Simulation summary

At the DFT-r2SCAN level, InGaAl10Sb2As10 (space group Fmm2, No. 42) shows a ΔH_f of -0.52 eV/atom.
At the DFT-r2SCAN level, Nb2WSi3Ge3 (space group C2) shows a ΔH_f of -0.27 eV/atom.
At the r2SCAN+D3(BJ)-ATM level, InGa5Se5S (space group Cm, No. 8) shows a ΔH_f of -0.69 eV/atom.
At the DFT-PBEsol level, ScMo2Al3In (space group Fmm2) shows a ΔH_f of -0.25 eV/atom.
According to OFR2, LaTiO3 (space group C2/m) (remark: doubtful: it includes the strain energy of another functional's geometry) has a ΔH_f of -3.34 eV/atom.
At the DFT-PBEsol level, Zr2Ti2Cr3N7 (space group R3m) shows a ΔH_f of -1.27 eV/atom.
According to GAM, Hg3ZnTe4 (space group I-42m) (remark: doubtful: it includes the strain energy of another functional's geometry) has a ΔH_f of -0.07 eV/atom.
At the DFT-PBEsol level, Fe2PtNi9 (space group Cmmm, No. 65) shows a ΔH_f of -0.06 eV/atom.
According to PET-MAD-S 1.6 (machine-learned potential), Zr3Ir2AuAl3 (space group P-62m, No. 189) has a ΔH_f of -0.90 eV/atom.
According to r2SCAN+SOC, Hf2Zr3C2N3 (space group I4/mmm, No. 139) (remark: doubtful: it includes the strain energy of another functional's geometry) has a ΔH_f of -1.65 eV/atom.
According to DFT-r2SCAN, MnFeHfSi2 (space group I-4m2, No. 119) (remark: doubtful: it includes the strain energy of another functional's geometry) has a ΔH_f of -0.51 eV/atom.
According to SevenNet-l3i5 (machine-learned potential), Y7In2Se3 (space group C2/m, No. 12) has a ΔH_f of -0.97 eV/atom.
According to DFT-HSE06, Ni2InBi3 (space group P42/mcm) has a ΔH_f of -0.01 eV/atom.
According to DFT-r2SCAN, ScRhCoIn (space group F-43m, No. 216) has a ΔH_f of -0.53 eV/atom.
According to MS0, Ba3ScAlBi4 (space group Cm, No. 8) (remark: doubtful: it includes the strain energy of another functional's geometry) has a ΔH_f of -0.77 eV/atom.
According to DFT (LDA), stannite Cu2HgGeTe4 (remark: doubtful: it includes the strain energy of another functional's geometry) has a ΔH_f of -0.07 eV/atom.
According to DFT-r2SCAN, Ga3NPSb (space group Imm2, No. 44) has a ΔH_f of -0.10 eV/atom.
At the DFT-PBEsol level, CsRbSe6 (space group P1, No. 1) (remark: doubtful: it relaxed to a cell whose proportions differ from the given one's by over 8%) shows a ΔH_f of -0.51 eV/atom.
At the DFT-HSE06 level, AlVNb2O8 (space group Cm) shows a ΔH_f of -2.94 eV/atom.
According to DFT-HSE06, Co5Pd (space group P-3m1, No. 164) (remark: doubtful: it includes the strain energy of another functional's geometry) has a ΔH_f of -0.10 eV/atom.
At the DFT-HSE06 level, TiAuCu2 (space group Fm-3m, No. 225) (remark: doubtful: it includes the strain energy of another functional's geometry) shows a ΔH_f of -0.14 eV/atom.
At the DFT-r2SCAN level, Ba2CoB2O6 (space group C2/m, No. 12) (remark: not the ground state) shows a ΔH_f of -2.64 eV/atom.
At the DFT-r2SCAN level, LiBaBi (space group P4/nmm) (remark: doubtful: it includes the strain energy of another functional's geometry) shows a ΔH_f of -1.03 eV/atom.
At the PET-OMAD-S (machine-learned potential) level, LaY3Au4Ge4 (space group C2/m, No. 12) shows a ΔH_f of -0.89 eV/atom.